Calculated properties

PBEsol+DMFT run on ScMoSnN in P63mc finished: largest long-lived d-shell local moment in the paramagnetic state = 0.115 Bohr magnetons, instantaneous d-shell moment (maximum over sites) = 1.740 Bohr magnetons, quasiparticle mass renormalization = 1.101
PBEsol+DMFT run on FeN4 in P-1, biaxially strained by -2% in the (001) plane finished: largest long-lived d-shell local moment in the paramagnetic state = 0.224 Bohr magnetons, instantaneous d-shell moment (maximum over sites) = 1.324 Bohr magnetons, quasiparticle mass renormalization = 1.408
PBEsol+DMFT run on AuNiTe2 in R-3m finished: largest long-lived d-shell local moment in the paramagnetic state = 0.123 Bohr magnetons, instantaneous d-shell moment (maximum over sites) = 0.998 Bohr magnetons, quasiparticle mass renormalization = 1.200
PBEsol+DMFT run on MnNi5 in Cmmm, shear strain of +3.38% between the [100] and [010] directions finished: largest long-lived d-shell local moment in the paramagnetic state = 3.484 Bohr magnetons, instantaneous d-shell moment (maximum over sites) = 3.656 Bohr magnetons
PBEsol+DMFT run on Y2PdAg in P4/mmm finished: largest long-lived d-shell local moment in the paramagnetic state = 0.006 Bohr magnetons, instantaneous d-shell moment (maximum over sites) = 0.746 Bohr magnetons, quasiparticle mass renormalization = 1.004
PBEsol+DMFT run on MoSi2 in Cmcm finished: largest long-lived d-shell local moment in the paramagnetic state = 0.075 Bohr magnetons, instantaneous d-shell moment (maximum over sites) = 1.681 Bohr magnetons, quasiparticle mass renormalization = 1.056
PBEsol+DMFT run on ScTiNO2 in I212121 finished: largest long-lived d-shell local moment in the paramagnetic state = 0.000 Bohr magnetons, instantaneous d-shell moment (maximum over sites) = 1.248 Bohr magnetons
PBEsol+DMFT run on MnPtF6 in R-3 finished: largest long-lived d-shell local moment in the paramagnetic state = 4.881 Bohr magnetons, instantaneous d-shell moment (maximum over sites) = 4.893 Bohr magnetons
PBEsol+DMFT run on PdGaTe4 in P-1 finished: largest long-lived d-shell local moment in the paramagnetic state = 0.028 Bohr magnetons, instantaneous d-shell moment (maximum over sites) = 0.802 Bohr magnetons, quasiparticle mass renormalization = 1.008
PBEsol+DMFT run on TiAl2Si in I4/mmm, fixed ZrAl2Si cell finished: largest long-lived d-shell local moment in the paramagnetic state = 0.163 Bohr magnetons, instantaneous d-shell moment (maximum over sites) = 1.655 Bohr magnetons, quasiparticle mass renormalization = 1.124
PBEsol+DMFT run on ScFe2In in Fm-3m finished: largest long-lived d-shell local moment in the paramagnetic state = 1.309 Bohr magnetons, instantaneous d-shell moment (maximum over sites) = 2.089 Bohr magnetons, quasiparticle mass renormalization = 2.470
PBEsol+DMFT run on HRhO2 in Pmn21 finished: largest long-lived d-shell local moment in the paramagnetic state = 0.023 Bohr magnetons, instantaneous d-shell moment (maximum over sites) = 1.006 Bohr magnetons
PBEsol+DMFT run on BaPdF6 in Fm-3m finished: largest long-lived d-shell local moment in the paramagnetic state = 0.129 Bohr magnetons, instantaneous d-shell moment (maximum over sites) = 1.008 Bohr magnetons
PBEsol+DMFT run on Nb2CrCN2 in Pm finished: largest long-lived d-shell local moment in the paramagnetic state = 0.330 Bohr magnetons, instantaneous d-shell moment (maximum over sites) = 1.965 Bohr magnetons, quasiparticle mass renormalization = 1.258
PBEsol+DMFT run on HfNiBi in F-43m, +1.5% biaxial strain in the (110) plane finished: largest long-lived d-shell local moment in the paramagnetic state = 0.022 Bohr magnetons, instantaneous d-shell moment (maximum over sites) = 0.973 Bohr magnetons, quasiparticle mass renormalization = 1.054
PBEsol+DMFT run on LiAg3TiSeS3 in R3m finished: largest long-lived d-shell local moment in the paramagnetic state = 0.000 Bohr magnetons, instantaneous d-shell moment (maximum over sites) = 1.515 Bohr magnetons